Compound & Symmetry & Theory & Remark & Result \\
\hline
Ga3Al4P6As & #160 & PBEsol & - & V/N 20.7 A^3/atom \\
BaPdZn2 & R3m & PBEsol & - & V/N 23.5 A^3/atom \\
ordered HgS0.4Se0.6 & #44 & mBJ & - & theoretical Eg^dir 0.235 eV \\
Li2HfZnIn2 & #107 & optB86b-vdW & doubtful: it includes the strain energy of another functional's geometry & E_form -0.22 eV per atom \\